DFT results

Crystal; System; Functional; Remark; Result
the reaction O2* → 2 O* on Ru(0001) precovered with 1.3 (Cp) per nm²; 1.59 nm² cell; harmonic transition-state theory on r2SCAN+rVV10//rev-vdW-DF2; "the same calculation in rev-vdW-DF2 missed its lab check on clean surfaces' barriers; any barrier to entering the layer is left out"; log10 of the reaction probability per collision from the gas (300 °C, if the layer doesn't block it) 0.0
pristine (0001) facet of α-phase Al2O3; "Si atom (in Cl3Si; bonded to 3 Cl, and to O of the surface) of reacted SiCl4 (split into Cl3Si (on Al and O) and Cl (on Al)), areal coverage of 0.73 per square nanometer"; PBEsol ΔSCF on r2SCAN+rVV10 geometries; "not checked against measurements; other products may be lower"; core-level Si 2p3/2 binding-energy shift (relative to Si bonded to 4 Cl in gaseous SiCl4) -1.30 eV